First-principles data

| crystal | space group | case | method | remark | result |
|---|---|---|---|---|---|
| Ru3 Si2 Y1 | P6/mmm, hexagonal | -1% biaxial strain in the (0001) plane | PET-OMAD-S (machine-learned potential) | - | energy relative to the unstrained cell 1.945 meV/atom; mean in-plane stress, positive in tension -2.050 GPa |
| Cu1 In1 Ir4 O8 | F-43m, cubic | +1.2% uniaxial strain along [110] | MACE-MPA-0 (machine-learned potential) | - | energy relative to the unstrained cell 0.205 meV/atom; uniaxial stress, positive in tension 0.459 GPa |
| GaPO4 | I-4 | +1.2% uniaxial strain along [110] | GGA-PBEsol | - | energy relative to the unstrained cell 0.093 meV/atom; uniaxial stress, positive in tension 0.396 GPa |
| mullite-type Bi2Al4O9 | - | +2% biaxial strain in the (001) plane, other dimensions held | GGA-PBE | - | energy relative to the unstrained cell 7.348 meV/atom; mean in-plane stress, positive in tension 4.574 GPa |
| Al2 As1 P1 | R3m, rhombohedral | +1% biaxial strain in the (0001) plane | r²SCAN+D3(BJ) | - | energy relative to the unstrained cell 2.478 meV/atom; mean in-plane stress, positive in tension 1.848 GPa |
| K4 P2 Zn1 | C2221, orthorhombic | +4.5% biaxial strain in the (001) plane | r²SCAN | - | energy relative to the unstrained cell 14.74 meV/atom; mean in-plane stress, positive in tension 1.597 GPa |
| Ag3 Ba2 La1 O6 | P4/mmm, tetragonal | +3% biaxial strain in the (110) plane | SevenNet-0 (machine-learned potential) | - | energy relative to the unstrained cell 10.36 meV/atom; mean in-plane stress, positive in tension 2.971 GPa |
| β-Ge3N4 | P63/m | -0.75% biaxial strain in the (0001) plane | PBE+D3(BJ) | doubtful: it includes the strain energy of another functional's geometry | energy relative to the unstrained cell 3.226 meV/atom |
| Ag2 O2 Zn1 | P21/c, monoclinic | -2% biaxial strain in the (100) plane | PET-OMat-S (machine-learned potential) | - | energy relative to the unstrained cell 3.977 meV/atom; mean in-plane stress, positive in tension -1.331 GPa |
| Ga3 In2 N9 Sc3 Y1 | P31m, trigonal | -2% uniaxial strain along [1-100] | GGA-PBEsol | - | energy relative to the unstrained cell 3.823 meV/atom; uniaxial stress, positive in tension -5.551 GPa |
| Mo1 O6 W1 | P4/nmm, tetragonal | -3% biaxial strain in the (001) plane | PET-OMat-S (machine-learned potential) | - | energy relative to the unstrained cell 31.41 meV/atom; mean in-plane stress, positive in tension -10.67 GPa |
| Br3 Cs2 I3 Sn2 | Pmmm, orthorhombic | +1.5% biaxial strain in the (001) plane, other dimensions held | GGA-PBE | doubtful | energy relative to the unstrained cell 2.747 meV/atom |